According to r²SCAN+U, La2CoF8 (space group C2/m) has a site moments (Co) of 2.60 μB. According to r2SCAN meta-GGA, MnTa4S8 (space group P6_3/mmc, #194) has an electrons per atom (filled shells, Mn 3d) of 5.3, a band centre from the Fermi level (filled shells, Mn 3d) of -3.32 eV, an electrons per atom (filled shells, Ta 5d) of 3.9, an electrons per atom (filled shells, S 3p) of 4.5 and a band centre from the Fermi level (filled shells, S 3p) of -3.88 eV. At the r2SCAN meta-GGA level, Ca5Al (space group Pnma) shows a volume of 38 Å³ per atom. At the r2SCAN meta-GGA level, MgAgAu4 (space group C2/m) shows a theoretical band gap with spin-orbit coupling of 0.00 eV.